Computed values

DFT (PBEsol) gives a (100) film of HfRhSi (about 13 Å thick, with Nb for the outermost Hf) a work function of 3.6 eV.
HSE06 hybrid DFT gives the (010) facet of RbSb [P21/c, monoclinic] (slab thickness = 14.3 Å) a theoretical band gap of 0.0 eV. Experiment gives bulk RbSb (phase not stated) a band gap of 0.88 eV.
PET-OMat-S (machine-learned potential) predicts that Ni at the Fe position (Ni_{Fe}) (16-fold site) in HfFe5 [F-43m, cubic] (1 out of 20) has a substitution energy of -0.1 eV.
HSE06 hybrid DFT gives Hf at the Sc position (Hf_{Sc}) (site 1 of 3) in YSc3Cu4 [P4/mmm, tetragonal] (1 out of 12) a density of states within about 0.4 eV of the Fermi level of 0.562 states/eV per atom.